Computed values

* glassy Si4O5N2, reaction Si-N + HF → Si-F + H-N of one molecule with one Si-N bond, min. found across such bonds: rev-vdW-DF2 on r²SCAN+rVV10 geometries (remark: barely checked against measurements; a learned potential made the glass; probably about 0.2 eV too low, to judge by coupled cluster on molecules; the attacked bond doesn't fully break) relative TS energy ΔETS (w.r.t. the gas-phase reactant and guest-free glass) -0.24 eV
* gas-phase dissociation AlBr3(NHMe2) → AlBr2(NHMe2) + Br: ωB97M-V//ωB97X-D3(BJ) (remark: not checked against measurements) bond cleavage energy at 0 K 4.65 eV
* hexagonal Ag5Ba [P6/mmm, #191]: RPBE (remark: not checked against measurements) ħ²ω_p² (Drude, E ∥ a) 15.4 eV², c-axis Drude plasma energy squared 47.8 eV²
* otherwise H-terminated Si(110), band of the bend of SiH bonded to three Si (6 modes per cell) at the reacting site before the step SiH2Cl* → SiH* + HCl(g) (at two bonded surface atoms (Si-SiH2Cl and Si-H)), in-plane cell area of 1.3 nm²: DFT-PBEsol intensity-weighted band center in the harmonic approximation 591 1/cm
* HN(CH3)2 adsorbed on Ni-terminated δ-Ni2Si(100) (axes b < a < c): RPBE//rev-vdW-DF2 (remark: the same calculation in rev-vdW-DF2 missed its lab check) adsorption energy E_ads (negative = bound) -0.76 eV, formation energy relative to CH4(g), NH3(g) and H2(g) 1.43 eV
* the gas-phase reaction Ru(iPr-fmd)2 → Ru(iPr-fmd) + iPr-fmd, iPr-fmd: N,N'-diisopropylformamidinato: r²SCAN-D4//PBE0-D3(BJ) (remark: not checked against measurements; a ground state's spin is unsure) DH_298 (bond dissociation enthalpy) 426.8 kJ mol⁻¹
* gas-phase dissociative ionization e⁻ + WCp2H → WCpH⁺ + Cp + 2 e⁻: r²SCAN-D4//ωB97X-D3(BJ) (remark: not checked against measurements) Eth (thermochemical, 0 K) 11.51 eV
* single gas-phase pair of neutral Ti and Mo atoms, Φ = V/VC, with VC the bare-nucleus Coulomb repulsion, lowest electronic state found: scalar-relativistic r²SCAN (remark: not checked against measurements) screening function φ(0.25 Å) 0.180, screening function φ(0.3 Å) 0.144, screening function φ(0.35 Å) 0.113, screening function φ(0.4 Å) 0.0896, screening function φ(0.45 Å) 0.0724, screening function φ(0.5 Å) 0.0591
* (100)-oriented TiO2/SiO2 superlattice in the rutile structure, alternating 7 and 1 cation planes, zero stress, space group P2/m, ideal rutile axes: r²SCAN+rVV10 (remark: this method missed its lab check; undoped rutile TiO2 comes out much too soft) soft phonon frequency for polarization along a 125 1/cm, b-axis soft-mode frequency 170 1/cm, soft phonon frequency for polarization along c 141 1/cm, soft-mode share of the a-axis lattice permittivity 0.16, ratio of the soft-mode dielectric strength to the ionic permittivity along b 0.73, relative weight of the soft mode in the phonon part of the permittivity (E ∥ c) 0.59
* amorphous InGaZnO4 with 6.9 OH/nm², reaction HfCl4 → HfCl3* + Cl*, A = 1.16 nm² per cell: optB88-vdW//r²SCAN+rVV10 (remark: not checked against measurements; one patch of a glass that a learned potential made; other bonds change too; the slab has a lower form) reaction energy from the separated reactants to the adsorbed products, with the surface annealed -3.01 eV
* AlMe2(OiPr) adsorbed on amorphous HfO2 with 6.7 OH per nm², not dissociated, surface concentration 0.84E14 cm-2: ωB97M-V//r²SCAN+rVV10 (remark: not checked against measurements; one small patch, and a learned potential made the glass; counts from the monomer, though the vapour can be largely dimers) adsorption energy (negative if bound) -2.79 eV
* polar orthorhombic (Pca21) HfO2 with Al on 6.25% of the cation sites and compensating vacancies on 1.56% of the O sites, stress-free, one quasi-random Hf30Al2O63 cell: DFT-r2SCAN average low-frequency dielectric constant at constant strain 23.3, εa at fixed strain (static, long axis) 19.3, low-frequency dielectric constant along [010], clamped cell 24.3, static dielectric constant along the polar c axis at fixed strain 26.2
* model native oxide of W: a-WO3, 4.1 OH nm⁻², MoCl5 adsorbed on a full inhibitor layer of bis(dimethylamino)dimethylsilane (bound by SiMe2(NMe2)2 + 2 H* → SiC4H13N* + C2H7N; 2.0 per nm²), A = 1.46 nm² per cell: transition-state theory on HSE06-D3(BJ)//r²SCAN+rVV10 (remark: not checked against measurements; one patch of a glass that a learned potential made; other bonds change too; with estimated vibrations) Arrhenius activation energy for molecular desorption (400 °C) 0.67 eV, lg(k_des/s⁻¹), molecular desorption, T = 250 °C 10.0, lg(k_des/s⁻¹), molecular desorption, T = 400 °C 11.5, lg(k_des/s⁻¹), molecular desorption, T = 550 °C 12.4
* gas-phase dissociation SnH3(NHMe) → SnH3 + NHMe: ωB97M-V//ωB97X-D3(BJ) (remark: not checked against measurements) bond cleavage energy at 0 K 2.78 eV
* gaseous C2Cl4, name: tetrachloroethylene: binary-encounter-Bethe (BEB) theory on Hartree-Fock orbitals with an ωB97M-V threshold (remark: not checked against measurements) electron energy E_max at peak ionization cross section 74 eV
* V_Ru on hcp Ru(11-21), supercell enlarged to 140 sites, unreconstructed: DFT-PBEsol (remark: the same calculation in r2SCAN missed its lab check on pure metals' adatoms; this ideal face wouldn't be stable in equilibrium) migration energy along [1-10] 1.36 eV, migration barrier across [1-10] 1.36 eV
* monoclinic zirconium oxide, Na interstitial defect, at the energy minimum of the migration path: DFT-HSE06 (remark: a rival form or path lies close; not checked against measurements) Ω_rel for q = +1 with EF at the valence-band maximum 7.9 Å3, defect relaxation volume in charge state +1 at EF = E_CBM 7.3 Å3
* the reactant complex of the gas-phase ligand exchange Ti(N(CH3)2)2Cl2 + AlH3 → TiH(N(CH3)2)Cl2 + AlH2(N(CH3)2), singlet: ωB97X-D3(BJ) entropy change from the isolated reactants at 298 K and 1 bar -163.4 J/(mol K), length of the additional Ti-Al bond between the two reactants 2.95 Å, MBO of the extra Ti–Al bond between the two reactants 0.20, length of the additional Cl-Al bond between the two reactants 2.24 Å, MBO of the extra Cl–Al bond between the two reactants 0.69, Hirshfeld charge of the first reactant fragment 0.11 e
* amorphous MoO3 with 4.1 OH per nm² (a model of molybdenum's native oxide), reaction O-H* + Mo(cht)(CO)3 → O-Mo(CO)3(cht·H)* (Mo(cht)(CO)3 = tricarbonyl(cycloheptatriene)molybdenum), 1.46 nm² cell, gas at 10 Pa: transition-state theory on r²SCAN+rVV10 (remark: this method missed its lab check on sticking probabilities; an electron probably moves on adsorption; its electronic state is in doubt; one patch of a glass that a learned potential made; with estimated vibrations) log10 of the prefactor of the reaction from the adsorbed state in s⁻¹ at 250 °C 12.0, decadic logarithm of the rate coefficient in s⁻¹ for reaction out of the adsorbed state at 250 °C -7.7
* Al(CH3)F2 on the γ-TiAl(110) surface terminated by Al: optB88-vdW//rev-vdW-DF2 (remark: the same calculation in rev-vdW-DF2 missed its lab check on binding energies) Gibbs adsorption energy within the harmonic approximation at 200 °C and 10 Pa -0.60 eV, Gibbs adsorption energy within the harmonic approximation at 300 °C and 10 Pa -0.34 eV, Gibbs adsorption energy within the harmonic approximation at 400 °C and 10 Pa -0.08 eV
* the gas-phase reaction HfCpCl3 + cyclo[OSiH2OSiH2] → Hf(OSiH2OSiH2Cl)CpCl2, second reactant: a molecular model of a siloxane ring of two Si; surface modeled: silica: ωB97M-V//ωB97X-D3(BJ) (remark: not checked against measurements) ΔH‡(298 K) relative to separated reactants on the singlet surface -41.5 kJ mol⁻¹
* single gas-phase pair of neutral Sc and Sr atoms, lowest-energy state found, with respect to the isolated atoms: scalar-relativistic MP2 (remark: not checked against measurements) interaction energy at a separation of 1.5 Å 20.93 eV, interaction energy at a separation of 1.6 Å 14.83 eV, interaction energy at a separation of 1.8 Å 7.792 eV, interaction energy at a separation of 2.6 Å 1.415 eV, interaction energy at a separation of 3 Å 0.871 eV
* zinc-blende Si0.5Ge0.5 [F-43m, #216], interstitial Si, an ordered alloy, charge +1, spin 1/2, about C1 symmetry, nucleus: Si with 1 Si at 2.34 Å and 3 Ge at 2.40 to 2.41 Å, 3.39 Å from the atom with the most spin: PBEsol on HSE06 geometries (remark: this charge is never the stable one; sensitive to the k-mesh) N↑ − N↓ in the atom's Voronoi cell 0.021 electrons
* the reaction CH3C(O)CHCHCHCH* → CH2C(O)CHCHCHCH* + H* on Ir(211): RPBE//rev-vdW-DF2 transition-state energy relative to the adsorbed reactant 0.71 eV
* D022 niobium trialuminide [I4/mmm, #139], Al3Ti-type structure: r²SCAN + SOC + Boltzmann transport (remark: the same calculation in r2SCAN missed its lab check) phonon-limited electrical resistivity along a at 295 K 26.1 micro-ohm cm, phonon-limited electrical resistivity along c at 295 K 24.4 micro-ohm cm, direction-averaged phonon-limited resistivity at 295 K 25.5 micro-ohm cm
* w-Al0.67Sc0.33N(0001) capacitor (Al(111) electrodes, shorted, V = 0), 8 cation planes thick, ordered alloy with zigzag chains of the rarer cation, fcc Al strained to fit the film, abrupt single-domain model, with 1/3 N added for each outermost cation at its top interface, polarized away from the top interface, at the interface that the polarization points away from: r²SCAN+rVV10 (remark: not checked against measurements; an electrode reconstructed) distance between the film's outermost cation plane and the first electrode plane 2.64 Å, out-of-plane buckling of the electrode's atomic layer adjacent to the film 1.14 Å, electrode Bader charge (half nearest the interface) 14.24 e/nm², average net Bader charge of the outermost N in the film -2.32 e, maximum vertical offset Δz of the film's N from its outermost cations (positive toward the electrode) 3.01 Å
* (101) face of alpha-cristobalite SiO2 carrying 4.9 hydroxyls per square nanometre as single silanols, C atom (in C4H10Al; bonded to 2 H, C and Al; C-C 1.54 Å, C-Al 1.97 Å) of the adsorbed product of the step O-H* + AlEt3 → O-AlEt2* + C2H6, surface coverage 0.61 nm⁻²: HSE06 ΔSCF on r²SCAN+rVV10 geometries (remark: its lab check passed, but had no case like this; the product may have lower forms) C 1s XPS peak position on a binding-energy scale zeroed at the adsorbate-free surface's vacuum level and calibrated with one measured line 289.01 eV
* glassy Zn2SiO4, reaction Si-O + HF → Si-F + H-O of one molecule with one Si-O bond, at one 1.64 Å bond picked for a low transition state, with the attacked Si bonded to 4 O, and the leaving O to 1 Si and 2 Zn at angles of 108° and 125° to the bond, in the product: r²SCAN+rVV10 (remark: a learned potential made the glass; other bonds change too) Si–O distance (attacked atom to leaving atom) 2.52 Å, distance from the molecule-derived F to the attacked Si site 1.64 Å, d(F_molecule–H_transferred) 2.41 Å, distance between the leaving O and the transferred H 0.98 Å
* polar Pca2₁ ZrO2 with cation-site fractions of 6.25% Y and 6.25% Ta, one Zr28Y2Ta2O64 quasi-random supercell as a single-domain (001) film, equibiaxial strain of -2%, Voigt axes set with 1 on the long axis and 3 on the polarization vector counted from the fluorite structure: DFT (LDA) (remark: not checked against measurements) C11 452 GPa, C22 397 GPa, C33 403 GPa, C23 153 GPa, C13 154 GPa, C12 210 GPa
* β-Si3N4(0001) functionalized with NH2 at 6.0/nm² and NH at 6.0/nm², band of the N-H stretch of weakly hydrogen-bonded NH bonded to two Si (2 modes per cell) at the reacting site before the step N-H* + SiH2I2 → N-SiH2I* + HI, in-plane cell area of 1.5 nm²: DFT-PBEsol (remark: not checked against measurements; rough, from few k-points) infrared band strength per cell, summed over the two in-plane axes 850 km/mol
* gaseous MeC≡CMe, name: 2-butyne: binary-encounter-Bethe (BEB) theory on Hartree-Fock orbitals with an ωB97M-V threshold (remark: not checked against measurements) electron energy E_max at peak ionization cross section 72 eV
* amorphous InGaZnO_x (In/Ga/Zn molar ratio 5/1/6), O atom (of a hydroxyl; neighbours In at 2.10 Å (which has 4 O), In at 2.26 Å (6 O); H at 0.979 Å; 0.98 Å from the defect) at interstitial H (charge +1; as a hydroxyl; nearest metals Zn at 2.5 Å, Zn at 2.6 Å, In at 2.6 Å, In at 2.6 Å and In at 2.8 Å), broadening of 1 eV, energy axis shifted so the ZnO peak matches experiment: LAK with a full core hole on r²SCAN geometries (remark: not checked against measurements; a learned potential made the glass) O K-edge absorption cross section at the 1st of 2 peaks 1.31 Mb, oxygen K-edge photoabsorption cross section at peak 2 of 2 0.43 Mb